DFT results

According to PBEsol on r2SCAN+rVV10 geometries, a free-standing (011) film of 4 cation layers cut from monoclinic (P21/c) Hf0.5Zr0.5O2 (Hf and Zr in alternate planes, bare) (remark: not checked against measurements) has a surface energy σ (mean of both faces) of 1.49 J/m^2, an excess energy over the monoclinic bulk crystal (space group P21/c) of 875.1 meV per cation and a magnitude of the vacuum potential step across the slab of 0.00 eV.
According to rev-vdW-DF2, layer of I adatoms on the (111) surface of Ni (supercell area of 0.85 nm²) has a surface work function at 8.3 adsorbates/nm² of 4.74 eV and a layer-averaged Bader charge of the adsorbates at a surface density of 8.3 nm⁻² of -0.16 e.
According to r²SCAN, an H atom (neighbours Ga at 1.69 Å (which has 3 O), Ga at 1.87 Å (4 O); nearest O at 2.40 and 2.47 Å; H at 2.22 Å) at an O vacancy holding two H (charge 0; as two H on metals; the missing O was bonded to 3 Ga; nearest metals Ga at 1.6 Å, Ga at 1.8 Å, Ga at 2.7 Å, Ga at 2.8 Å and Ga at 3.4 Å) in a-Ga₂O₃ (remark: such values missed their lab check, which had only other elements; a learned potential made the glass) has a ²H quadrupole coupling C_Q (eQV_zz/h) of 0.055 MHz and an EFG asymmetry parameter η of 0.20.
According to r²SCAN, In_i in a-Si:H ([H] = 10 at.%) (q = +3, EF = Eg/2 above the VBM, average of the lowest-energy sites of all cells) (remark: not checked against measurements; a learned potential made the glass; charge or spin leaves the guest in some cells) has an E_sol (ref. bulk In) of 1.70 eV and a solution energy relative to a free indium atom of -0.70 eV.
According to DD-RSH-CAM, the Cᵢ defect in alpha-aluminum trifluoride (remark: a lower state may be missing; a charge may not be stable; this method missed its lab check on levels) has a spectral width of the emission at T = 300 K (e⁻ capture, initial q = +1) of 1.27 eV.
At the r2SCAN+rVV10 level, an antiparallel HfS₂/ZrS₂ heterobilayer (HfS₂ on top) sliding from AbC AcB to AbC BaC stacking (stacking sequence read from the bottom up, capital letters denote anions, lattice-matched by strain) (remark: not checked against measurements) shows a lattice constant a of 3.651 Å, an in-plane biaxial strain of the ZrS₂ layer of -0.70 %, an in-plane biaxial strain of the HfS₂ layer of 0.66 %, a change in electrostatic potential difference across the slab (vacuum above minus vacuum below) of -64.4 mV, a switchable 2D sheet polarization (half the size of the change in dipole per area normal to the plane) of 0.285 pC/m and an interlayer binding energy (in AbC AcB stacking) of 16.22 meV/Å².
According to r²SCAN, the Cl-for-O substitution in amorphous Ga-Zn oxide with 1 Ga to every 1 Zn (charge +1, as a chloride ion, with Cl bonded to Ga at 2.22 Å, Zn at 2.32 Å, Zn at 2.41 Å) (remark: a learned potential made the glass) has a largest harmonic vibrational wavenumber with only the defect atoms free to move of 323 cm^-1 and a Bader charge of that Cl of -0.60 e.
According to r2SCAN+rVV10, a C atom (bonded to 2 H, C and Ga, and to Ti of the surface) of intact adsorbed GaEt3 on bare, unpassivated (001) surface of the C54 polymorph of TiSi₂ (adsorbed at a surface density of 0.64 × 10¹⁴ per cm²) (remark: the thin slab distorts; the surface is metastable, as it has a lower form; at best metastable, as a reacted form is lower) has a smallest bonded C–H distance of 1.10 Å, a maximum bond distance r_max(C–H) of 1.12 Å, a d(C–C) of 1.53 Å, a r(C-Ga) of 2.09 Å, an adsorbate–surface C–Ti bond length of 2.48 Å and a vertical distance above the highest heavy atom of the adsorbate-free surface of 2.6 Å.
At the ωB97M-V//r2SCAN+rVV10 level, ClF₃ adsorbed on a clean amorphous InGaZnO₄ surface (non-dissociative adsorption, θ = 0.86 nm⁻²) (remark: not checked against measurements; partly dissociated, with a bond stretched by over 18%; one small patch, and a learned potential made the glass; at best metastable, as a reacted form is lower in r2SCAN+rVV10) shows an E_ads (negative for stable adsorption) of -0.95 eV.
According to rev-vdW-DF2//r2SCAN+rVV10, the reaction [C4H9S]* + WCl5 → Cl* + [C4H9S]WCl4 at a full inhibitor layer of butanethiol (bound by BuSH → C4H9S* + ½ H2; 5.6 per nm²) on clean TiN(100) (surface cell area 1.78 nm²) (remark: not checked against measurements; in the adsorbed product the ligand only bridges to the surface; other bonds change too; the reference layer relaxed to a lower form) has an E(adsorbed products) − E(separated reactants) of 0.70 eV.
According to B2GP-PLYP-D3(BJ)//ωB97X-D3(BJ), gaseous IrCl(CO) (name: carbonylchloroiridium) (remark: the singlet is spin-contaminated, so the true gap is probably about twice this) has a singlet–triplet splitting ΔEST (singlet minus triplet, no ZPE) of 0.26 eV.
At the rev-vdW-DF2 level, surface-bound CH₃O on IrSi (011) in the b < a < c axis setting, Si-terminated (remark: this method missed its lab check) shows an energy of formation from CH₄(g), H₂O(g) and H₂(g) of -0.21 eV.
According to ωB97M-V//r2SCAN+rVV10 with a CCSD(T) cluster correction, the reaction SiH2* → Si* + H2(g) (elimination from an adsorbed fragment; the group's H leaves with one of its own H atoms) bridging neighbouring atoms of two dimers in one row (Ge and Ge) on otherwise H-covered Si(001)-2×1, with its top layer of Ge (2.36 nm² cell) (remark: not checked against measurements) has a reaction energy including product desorption of 1.32 eV, an E_rxn, adsorbed final state, no desorption of 1.30 eV and an energy of desorption of the gaseous product of 0.02 eV.
According to r2SCAN+rVV10, the reaction HfCl4 → HfCl3* + Cl* on a-SiO₂ with a Si-CH₃ coverage of 4.1 nm⁻² (surface cell area 1.45 nm²) (remark: an unconfirmed saddle; one patch of a glass that a learned potential made; the slab may have a lower form) has a dTS(Cl–Si) of the bond formed in the reaction of 2.32 Å, a Si–O separation at the saddle point for the bond that breaks of 2.17 Å and a lower limit on the imaginary-mode wavenumber at the TS of 120 cm^-1.
At the ωB97M-V//ωB97X-D3(BJ) level, the unimolecular decomposition MoCl₅⁻ → Cl + MoCl₄⁻ in vacuum (remark: not checked against measurements) shows a dissociation energy D_0 of 3.15 eV.
At the r2SCAN + Boltzmann transport level, Al-terminated θ-CuAl2(110) under a thin melt-quenched SiC layer (layer of 44 atoms per nm², mean of 2 samples, cut with its top layer 1.35 Å above the next (Al) layer, termination variant 1, 163 Å² surface cell) (remark: this method missed its lab check on pure metals; a learned potential made the layer) shows a 1 - p (0 for a specular surface) of 0.876, a ⟨Δρ·d⟩ per surface, average over current directions, thick film of 11.47 μΩ cm nm, an excess resistivity × film thickness per surface, thick-film limit, for current flow along [001] of 10.20 μΩ cm nm and an excess resistivity × film thickness per surface, thick-film limit, for current flow along [11̄0] of 12.75 μΩ cm nm.
At the r2SCAN+rVV10//rev-vdW-DF2 level, the reaction MoCp2Cl2* + SiH3* → MoCp2Cl* + SiH3Cl* on Mo(110) (remark: this method puts whole depositions too far uphill) shows a reaction energy at infinite separation of the adsorbed species of -2.43 eV.
According to ωB97M-V//r2SCAN+rVV10, HCl adsorbed on hydroxylated MgO(111), with 13.1 bridging OH per nm² (coverage 1.09 per nm², reacted: split into Cl (unbound) and H (on O), 1 Cl-H bond opened) (remark: not checked against measurements; other products may be lower) has a reactive adsorption energy E_ads vs. gas-phase adsorbate (more negative = stronger binding) of -1.00 eV.
At the HSE level, Se_ad on free-standing ML 2H-MoSe₂ (remark: such sites, shapes and spins missed their lab check) shows an overall spin moment when the charge is 0 of 0.0 Bohr magnetons and an overall spin moment when the charge is -1 of 1 Bohr magnetons.
According to r2SCAN + T-matrix and Boltzmann transport, the Liᵢ defect in boron nitride in F4̄3m, #216 (q = +1, defect density 1×10²⁰ cm⁻³, without phonon-carrier scattering) (remark: this method missed its lab check on dopants that give free carriers; the defect's scattering is probably a little low) has a lattice thermal conductivity reduction at 300 K of 26 % and an increase in inverse thermal conductivity at 300 K of 0.42 m K/kW.
According to GGA-PBEsol, tetragonal (P42/nmc) HfO2 with Al on 6.25% of the cation sites and compensating vacancies on 1.56% of the O sites (clamped to the polar phase's (001) plane at -2% biaxial strain, in its own lowest orientation, one quasi-random Hf30Al2O63 cell) (remark: the same calculation in r2SCAN+rVV10 missed its lab check; the tetragonal cell is distorted, and is tetragonal only on average) has an average clamped static dielectric constant of 27.7, a mechanically clamped static dielectric constant in the film's thickness direction, with the fourfold axis in that direction of 21.2, a smallest principal static relative permittivity, strain-clamped of 20.6, an intermediate principal static κ at fixed strain of 30.2 and a highest principal static k value at fixed strain of 32.2.
At the HSE06 on r2SCAN geometries level, an O atom (bonded to 2 Ga and 1 Zn at 1.82 to 1.99 Å) in amorphous multicomponent oxide with In, Ga and Zn cations in a mole ratio of 1:1:2 (pristine, quenched model 2) (remark: such values missed their lab check; a learned potential made the glass) shows a nuclear quadrupole coupling constant C_Q of ¹⁷O of 5.77 MHz.
According to r²SCAN, P on N's site in alpha-Si3N4 in P31c (on the 6c site with 3 Si neighbours at a mean 1.73 Å) has a d_min(P–N), q = +2 of 1.96 Å, a phosphorus displacement from the lattice site in the +2 charge state of 0.96 Å, a d_min(P–Si), q = +1 of 2.11 Å, a phosphorus displacement from the lattice site in the +1 charge state of 0.55 Å, a d_min(P–Si), q = 0 of 2.07 Å and a phosphorus displacement from the lattice site in the 0 charge state of 0.64 Å.
At the r²SCAN level, F bound to the N vacancy in tantalum mononitride in P6̄m2, #187 (F coordinated by 6 Ta and 8 N, vacancy formation energy included, F referenced to F₂ gas and removed N to elemental N) (remark: not checked against measurements) shows a solution energy E_sol excluding zero-point energy of 2.71 eV and a zero-point-corrected energy of solution ΔE_sol of 2.73 eV.